Simulation summary

crystal  symmetry  functional  result  experiment
LaMg3  Fm-3m  DFT (r2SCAN)  formation energy per atom -0.15 eV/atom  formation enthalpy = -51.7 kJ/mol (DO3)
trigonal Al2Zr5C6  P-3m1  DFT (PBE)  volume 13.2 Å³ per atom  -